Calculated properties

Task: estimate the r2SCAN+rVV10 result for Ba$_2$AlSnSe$_5$ [Cmc2$_1$, no. 36].
Answer: states at the Fermi level 0.44 per eV per atom

Q: What does DFT-r2SCAN give for Th$_2$CmO$_6$ [P-3m1, no. 164]?
A: The states at the Fermi level is 0.19 per eV per atom.

Q: What does DFT-r2SCAN give for Hf$_2$NiRh$_5$ [Pbam, no. 55]?
A: The states at the Fermi level is 0.69 per eV per atom.

Task: estimate the DFT-r2SCAN result for Ta$_6$Cr$_7$ [R-3m, no. 166].
Answer: states at the Fermi level 0.79 per eV per atom